Rb2Cd3ScF12 (R-3m) | HSE | calculated band gap in one spin channel: 6.60 eV
Na3Mn2ZrSe6 (C2/m) | HSE | calculated band gap in one spin channel: 2.10 eV
PdIrSbO6 (P-31c) | HSE | calculated band gap in one spin channel: 2.43 eV
Mg5Al7O16 (P2/m) | HSE | calculated band gap in one spin channel: 7.15 eV